Computed values

Calculations on C replacing Si adjacent to C replacing N in beta-silicon nitride (charge +2, spin 1/2, on the N site with 3 Si at a mean 1.73 Å, about Cs symmetry, nucleus: Si with 4 N at 1.71 to 1.74 Å, 2.78 Å from the atom with the most spin, mean of 2 alike) with DD-PBE0 on HSE06 geometries yield a spin density integrated over the atom's Voronoi cell of 0.021 electrons.
Calculations on a missing Si atom in zircon-type hafnium silicate (charge +1, spin 3/2, about Cs symmetry, nucleus: Si with 5 O at 1.65 to 1.78 Å, part of the defect, 3.28 Å from the atom with the most spin) with r²SCAN on HSE06 geometries (remark: this charge is never the stable one; a lower, rearranged state exists; the state is in doubt; the ground state is unsure) yield a spin density integrated over the atom's Voronoi cell of -0.016 electrons.
With DD-PBE0 on HSE06 geometries, we obtain for an interstitial F atom adjacent to a substitutional Au impurity in diamond cubic silicon (No. 227) (charge -1, spin 1/2, about Cs symmetry, nucleus: Si with 4 Si at 2.35 to 2.36 Å, 3.79 Å from the atom with the most spin) (remark: sensitive to the k-mesh) a spin density integrated over the atom's Voronoi cell of 0.033 electrons.
With r²SCAN on HSE06 geometries, we obtain for Ga replacing Si adjacent to C replacing O in α-quartz silica (No. 154) (charge 0, spin 1/2, about C1 symmetry, nucleus: Si with 3 O at 1.61 to 1.62 Å and 1 C at 1.83 Å, 1.83 Å from the atom with the most spin) a spin density integrated over the atom's Voronoi cell of 0.025 electrons.